{"formula": "RbCu2Al3O6", "sg": "R-3m", "xc": "r²SCAN", "relative area of the most exposed facet family in the Wulff construction [%]": 71, "particle elongation (Gibbs–Wulff construction)": 1, "energy of formation of a 5 nm nanocrystal [eV atom⁻¹]": -2.297}